{"formula": "amorphous Si3N4 with 4.3 F and 4.3 NH per nm²", "case": "etch step (*N)3SiF + H(g) → (*N)2SiHF + *N• (H• breaking the Si-N back bond, from the Si side), at a site with one Si that starts bonded to F at 1.58, N at 1.73, N at 1.77 and N at 1.80 Å, whose 1.80 Å bond breaks, 1.16 nm² cell", "xc": "rev-vdW-DF2//r2SCAN+rVV10", "remark": "r2SCAN+rVV10 missed its lab check on barriers; a lower path may exist; its edge-sharing tetrahedra may be unusually reactive; one patch of a glass that a learned potential made; one site of one small amorphous model; semilocal DFT tends to lower or remove radicals' barriers; the surface is metastable, as it has a lower form", "reaction barrier measured from the adsorbed initial state [eV]": 0.42, "ΔETS vs. isolated reactants [eV]": 0.14, "reverse barrier [eV]": 0.81, "overall Ea (max. rise from any state to a later state) [eV]": 0.42}
{"formula": "CuAl2", "sg": "I4/mcm", "case": "freestanding 1.12 nm (101) film, 18 atomic layers thick, terminated on each side by Al 0.34 Å above the next Cu plane before relaxation, ordered top-side F adsorption at 4.3×10¹⁴ atoms/cm², [010] transport at 300 K", "xc": "r²SCAN", "remark": "not checked against measurements; for the clean film: partly reconstructed from the ideal cut", "ballistic conductance relative to the clean film along the same crystal direction": 0.804}
{"formula": "amorphous ZrF4", "case": "reaction Zr(NMe2)2* + F* + Ga(NMe2)3(g) → Zr(NMe2)3* + GaF(NMe2)2(g) at a top Zr atom (originally bonded to 6 F), 1.39 nm² surface cell", "xc": "RPBE//r2SCAN+rVV10", "remark": "not checked against measurements; a state may be metastable; one site of one small amorphous model", "ligand uptake energy (negative = exothermic) [eV]": 0.41}
{"formula": "atomic N adsorbed on Mo(110) precovered with 1.7 C6H6 per nm²", "case": "1.75 nm² cell", "xc": "r2SCAN+rVV10//rev-vdW-DF2", "remark": "the same calculation in rev-vdW-DF2 missed its lab check on clean surfaces", "E_f (vs. NH3(g), H2(g)) [eV]": -1.05}
{"formula": "Si3H8 on CH3-covered, Si-terminated NbSi2(10-12) (CH3 coverage 7.8 nm⁻²)", "case": "surface cell area 1.53 nm²", "xc": "optB88-vdW//rev-vdW-DF2", "remark": "the same calculation in rev-vdW-DF2 missed its lab check on clean surfaces; the surface itself rearranges; it may split as it lands; may include a further rebuilding of the surface", "adsorption energy ΔE_ads (exothermic negative) [eV]": -0.57}
{"formula": "sapphire (Al2O3)", "case": "O-site C complexed with Al-site Ge, charge +1, spin 1, about C1 symmetry, nucleus: O with 4 Al at 1.86 to 2.04 Å, 2.57 Å from the atom with the most spin", "xc": "HSE06", "l = 1 component of the spin population in the atom's PAW sphere [electrons]": 0.060}
{"formula": "SiH2I2* scission to SiHI2* + H* on Si-terminated PtSi (011) (axis convention b < a < c) precovered by 17.7 Pt nm⁻²", "case": "surface cell area 1.58 nm²", "xc": "optB88-vdW//rev-vdW-DF2", "remark": "not checked against measurements; an adsorbed state may be short-lived; it may split as it lands; a pose with a barely broken bond is lower", "energy change of the surface reaction, each species adsorbed on its own [eV]": -1.01}
{"formula": "O-vacancy–F complex near the interface of SiO2 on the basal polar faces of 4H-SiC", "case": "3.1 Å into a-SiO2 from interface 1, SiO2/4H-SiC(0001) (Si face)", "xc": "HSE06", "remark": "one site in one model; this method missed its lab check", "position of the +1/0 charge transition level relative to the valence-band maximum of 4H-SiC [eV]": 2.62, "position of the 0/-1 charge transition level relative to the valence-band maximum of 4H-SiC [eV]": 2.98}
{"formula": "the aqueous equilibrium [Fe(C4H4O6)(H2O)3] + 2 H2O ⇌ [Fe(C4H4O6)(OH)(H2O)4]⁻ + H⁺", "case": "ligand, in any protonation state: L-tartrate", "xc": "r2SCAN-D4/SMD//B3LYP-D4 with 12 explicit outer waters", "remark": "the same calculation in ωB97M-V/SMD missed its lab check; the method's mean absolute error on like measurements is 2.6 log units", "pKa value at 25 °C": 7.4}
{"formula": "diamond cubic Si", "case": "Sn on a lattice site complexed with interstitial F, overall spin moment 1 μB when the defect charge is 0, 0 μB when it is -1, metastable arrangement when it is 0", "xc": "DD-r2SCAN", "remark": "one charge is never the lowest (negative U); such values missed their lab check", "Franck–Condon shift dFC in charge state 0, from the geometry of charge state -1 [eV]": 0.14, "Huang–Rhys factor on the q = 0 potential energy surface, starting from the q = -1 structure": 5.9, "effective phonon energy ħΩ in charge state 0, along the 0/-1 configuration coordinate [meV]": 24, "Franck–Condon shift dFC in charge state -1, from the geometry of charge state 0 [eV]": 0.18, "Huang–Rhys factor on the q = -1 potential energy surface, starting from the q = 0 structure": 6.7, "effective phonon energy ħΩ in charge state -1, along the 0/-1 configuration coordinate [meV]": 27}
{"formula": "amorphous gallium-zinc oxide (5:1 Ga:Zn)", "case": "Ga atom (bonded to 4 O; 3.03 Å from the defect) at an O vacancy holding one H (charge +1; as H on metal; the missing O was bonded to 3 Ga; nearest metals Ga at 1.8 Å, Ga at 1.8 Å, Ga at 2.0 Å, Zn at 2.9 Å and Ga at 3.0 Å)", "xc": "r²SCAN", "remark": "such values missed their lab check; a learned potential made the glass", "⁷¹Ga QCC (C_Q) [MHz]": 18.6, "asymmetry parameter η of the electric field gradient tensor": 0.26}
{"formula": "aqueous conversion of [Mo(H3SiO4)(OH)3(H2O)] (trigonal bipyramidal, triplet, ligand bound by 1 O, protonated at O ×3) to [MoO(H3SiO4)(OH)(H2O)3] (octahedral, singlet, ligand bound by 1 O, protonated at O ×3)", "case": "balanced by liquid water; ligand, in any protonation state: silicate", "xc": "r2SCAN-D4/SMD//B3LYP-D4 with no outer waters", "remark": "not checked against measurements", "ΔG°(25 °C) [kJ/mol]": 64.6}
{"formula": "monoclinic HfO2", "sg": "P21/c", "case": "Ca on Hf's site next to Nb on Hf's site, charge -2, spin 1/2, about C1 symmetry, nucleus: Hf with 7 O at 2.06 to 2.26 Å, 3.44 Å from the atom with the most spin", "xc": "r2SCAN on HSE06 geometries", "Voronoi atomic spin population ρ [electrons]": 0.006}
{"formula": "AlCl3 adsorbed on Al/Sc-terminated Al3Sc(111) precovered with 2.5 (MeCp) per nm²", "case": "surface cell area 2.03 nm²", "xc": "optB88-vdW//rev-vdW-DF2", "remark": "the same calculation in rev-vdW-DF2 missed its lab check on clean surfaces; the surface itself rearranges; the layer rearranges into a higher form than its reference, and a lower one may exist; an adsorbed state may be short-lived; it may split as it lands; may include a further rebuilding of the surface", "adsorption energy ΔE_ads (exothermic negative) [eV]": -1.43}
{"formula": "polar orthorhombic (Pca21) HfO2 with Sc on 6.25% of the cation sites and compensating vacancies on 1.56% of the O sites", "case": "(001) film biaxially strained by -1%, one Hf30Sc2O63 SQS, P reversal in 32 f.u., lowest path found, path unconstrained", "xc": "r²SCAN", "remark": "not checked against measurements; the path passes a structure below both polar states", "ferroelectric switching barrier [meV per formula unit]": 31.1}
{"formula": "α-cristobalite SiO2 cut along the (101) plane and hydroxylated to 4.9 Q³ Si–OH groups per nm²", "case": "etch step (*NH)SiF(CH3)2 + HCl(g) → *NH2 + SiClF(CH3)2(g) (HCl breaking the last Si-N back bond), 1.63 nm² surface cell", "xc": "HSE06-D3(BJ)//r2SCAN+rVV10 with a CCSD(T) cluster correction", "remark": "r2SCAN+rVV10 missed its lab check on barriers; a higher saddle may lie on the way; the saddle covers only a later part of the step; the saddle covers only part of the step", "reverse activation barrier with respect to the adsorbed final state [eV]": 0.71}
{"formula": "the reaction HfCp2(NH)Cl2* → HfCp2Cl2* + NH* on Hf/N-terminated HfN(100)", "xc": "harmonic transition-state theory on r2SCAN+rVV10//rev-vdW-DF2", "remark": "the same calculation in rev-vdW-DF2 missed its lab check on barriers; only an estimate, as no saddle converged", "log10 of the rate constant of the forward reaction in s⁻¹ at 200 °C": -16.3, "log10 of the rate constant of the forward reaction in s⁻¹ at 300 °C": -11.1, "log10 of the rate constant of the forward reaction in s⁻¹ at 400 °C": -7.4, "log10 of the reverse rate coefficient in s⁻¹ per surface site at 300 °C, for unit coverages of the reacting species": 0.1}
{"formula": "gaseous ZrF2(OH)2", "case": "name: difluorodihydroxozirconium", "xc": "G0W0@ωB97X-D3(BJ)//ωB97X-D3(BJ)", "remark": "not checked against measurements", "vertical ionization energy from occupied level 1 (counted from the HOMO, degenerate levels as one) [eV]": 12.4, "vertical ionization energy from occupied level 2 (counted from the HOMO, degenerate levels as one) [eV]": 12.8, "vertical ionization energy from occupied level 3 (counted from the HOMO, degenerate levels as one) [eV]": 14.4, "vertical ionization energy from occupied level 4 (counted from the HOMO, degenerate levels as one) [eV]": 14.8, "vertical ionization energy from occupied level 5 (counted from the HOMO, degenerate levels as one) [eV]": 15.3, "vertical ionization energy from occupied level 6 (counted from the HOMO, degenerate levels as one) [eV]": 17.5}
{"formula": "P substituting for Rh at the coincidence interface of RhAl(110) with O-terminated α-quartz SiO2(0001)", "case": "one solute atom per 1.25 nm², matched at 10:6 surface cells, rotated by 0°, SiO2 strained by 0.9% and -1.1%", "xc": "PBEsol", "remark": "not checked against measurements; an idealized interface, with no sites tried inside the SiO2; the partner has distorted", "E_seg at the most stable segregation site, relative to a substitutional site in bulk RhAl (negative if bound) [eV]": -6.03}
{"formula": "4H-polytype SiC(0001) carrying one H on every surface Si atom", "case": "reaction Si-H* + ZnEt2 → Si-ZnEt* + C2H6 (ligand exchange on a hydrogen-ended surface), 0.98 nm² supercell", "xc": "HSE06-D3(BJ)//r2SCAN+rVV10 with a CCSD(T) cluster correction", "remark": "not checked against measurements; on the hexagonally stacked one of this polytype's two terraces", "adsorption energy E_ads of the reactant (negative = exothermic) [eV]": -0.53, "energy of the separated products relative to the separated reactants [eV]": -0.88, "energy change on going from infinitely separated reactants to surface-bound products, before any desorb [eV]": -1.14, "energy of desorption of the volatile reaction product [eV]": 0.26}
{"formula": "polar orthorhombic (Pca21) ZrO2 with Sc on 12.5% of the cation sites and compensating vacancies on 3.12% of the O sites", "case": "(001) growth plane, 0% biaxial strain, disorder represented by a single quasi-random Zr28Sc4O62 supercell", "xc": "r2SCAN+rVV10", "remark": "not checked against measurements", "unit-cell parameter a [Å]": 5.232, "b [Å]": 5.064, "lattice constant c [Å]": 5.103}
{"formula": "Ti silicate Ti-O scission by HF with H3O⁺ (aqueous, cluster model Ti(OSiH3)2(OH)-OSiH3)", "case": "with 3 extra waters treated explicitly, 1 mol L⁻¹ preassembled etchant, metal first coordinates the incoming group", "xc": "ωB97M-V/C-PCM//B3LYP-D4", "remark": "this method missed its lab check; includes the metal's uptake of water; the metal may hold too few waters; forms with a further bridge, which can be much lower, were left out", "Gibbs free energy of association of the separated reactants into the reactant complex at 25 °C [kJ/mol]": -14.4, "G_rel of the Ti–F bond-forming, H-transfer transition state TS1 (25 °C, zero at separated reactants) [kJ/mol]": 6.6, "Gibbs free energy of the first intermediate (bond intact, new non-water ligand on the metal) relative to the separated reactants at 25 °C [kJ/mol]": -16.0, "relative free energy of the bond-intact second intermediate bearing a new non-aqua ligand on the metal (25 °C, sum of isolated reactants set to zero) [kJ/mol]": -36.5, "Gibbs free energy of TS3 (Ti-O bond cleavage) relative to the separated reactants at 25 °C [kJ/mol]": 0.7, "ΔGPC relative to isolated reactants (T = 25 °C) [kJ/mol]": -43.2}
{"formula": "single Sr atom on free-standing monolayer 1H-MoTe2 with a single Mo vacancy", "xc": "r2SCAN+rVV10", "remark": "not checked against measurements; leaving the opening costs more", "barrier to cross the sheet from its most stable binding site [eV]": 2.33}
{"formula": "NiAl", "sg": "Pm-3m", "case": "randomly distributed substitutional Cl on Ni sites, Ni-site fraction 6%, overall site fraction 2.8/100, no phonons, direction-averaged", "xc": "r2SCAN + Kubo-Greenwood on PBEsol geometries", "residual resistivity ρ0 [uOhm cm]": 46.8, "ratio of residual resistivity ρ0 to defect content [μΩ cm per % of sites]": 17}
{"formula": "polar Pca2_1 HfO2(001) slab between the C faces of two TiC(111) electrodes shorted together", "case": "8 cation planes thick, rock-salt TiC strained to fit the film, single domain, polarization counted from cubic fluorite, at the interface that the polarization points toward", "xc": "r2SCAN+rVV10", "remark": "not checked against measurements; an electrode reconstructed; an interface reacted; the film reconstructed here", "d_int (last cation plane of the film to first plane of the electrode) [Å]": 1.31, "Δz_buckling (first electrode layer) [Å]": 0.96, "Bader charge per unit area of the electrode half nearer the interface [e/nm²]": -1.63, "mean O Bader charge (outermost O sites of the film) [e]": -1.30, "height of the film's outermost O atom relative to its last cation plane [Å]": 1.87}
{"formula": "scission of surface-bound CF2C(O)O into surface-bound CF2 and CO2 on Rh(100)", "xc": "harmonic transition-state theory on RPBE//rev-vdW-DF2", "log10 of the rate constant of the forward reaction in s⁻¹ at 200 °C": 5.1, "log10 of the rate constant of the forward reaction in s⁻¹ at 300 °C": 6.6, "log10 of the rate constant of the forward reaction in s⁻¹ at 400 °C": 7.6, "log10 of the reverse rate coefficient in s⁻¹ per surface site at 300 °C, for unit coverages of the reacting species": 2.1}
{"formula": "bare InAs(110)", "case": "etch step Br2(g) → Br (on 1 As) + Br (on 1 In) (Br2 breaking its Br-Br bond), 1.57 nm² cell", "xc": "HSE06-D3(BJ)//r2SCAN+rVV10", "remark": "its k-points omit Γ, so the gap may be too wide; the saddle may be that of another motion", "theoretical thin-slab energy gap at the reaction saddle point, taking surface states into account [eV]": 1.33}
{"formula": "CH3CH2OH* → CH2CH2OH* + H* on Ru(0001) already carrying 2.0 × 10¹⁴ CH2CHCHCH2/cm²", "case": "surface cell area 1.02 nm²", "xc": "harmonic transition-state theory on RPBE//rev-vdW-DF2", "remark": "the reactant is unbound in this method, so this means little", "log10 of the rate constant of the forward reaction in s⁻¹ at 200 °C": 1.8, "log10 of the rate constant of the forward reaction in s⁻¹ at 300 °C": 3.6, "log10 of the rate constant of the forward reaction in s⁻¹ at 400 °C": 4.8}
{"formula": "WC", "sg": "P-6m2", "case": "Cl migration by the interstitial mechanism, at rest Cl takes a site of C and pushes that atom out, at the highest saddle for diffusion in three dimensions, Cl next to 4 C and 4 W", "xc": "r²SCAN", "Bader charge on Cl [e]": -0.66, "chlorine atomic volume V from Bader partitioning [Å^3]": 10.5}
{"formula": "ordered GeSe0.75S0.25", "sg": "P-1", "case": "Ge-site Nb, at the 2i position of the ordered alloy, a site surrounded by 1 S and 2 Se atoms at 2.53 Å on average", "xc": "DD-RSH-CAM", "remark": "less sure for a partly filled d or f shell; a charge may not be stable", "(2+/+) thermodynamic transition level above the valence band edge [eV]": 0.02, "(2+/+) thermodynamic transition level below the conduction band edge [eV]": 1.39}
{"formula": "dissociation of adsorbed NH into adsorbed H and N on Pt(111)", "xc": "optB88-vdW//rev-vdW-DF2", "remark": "the same calculation in rev-vdW-DF2 missed its lab check", "activation energy from the adsorbed reactant [eV]": 1.35}
{"formula": "one Cd atom on free-standing monolayer 1T-PtSe2 with two Se vacancies, one in each face and as close as they can be", "case": "where it lands, in a periodic sheet of 46 atoms", "xc": "r2SCAN+rVV10", "highest occupied level relative to vacuum on the atom side [eV]": -5.03, "lowest unoccupied level relative to vacuum on the atom side [eV]": -4.70}